With PBEsol, we obtain for Cd<sub>4</sub>Te<sub>3</sub>Se [Pm-3m] (remark: doubtful: the cell and its end members may not have kept one structure) a mixing energy relative to CdTe and CdSe in the Fm-3m structure of 24.25 meV per atom.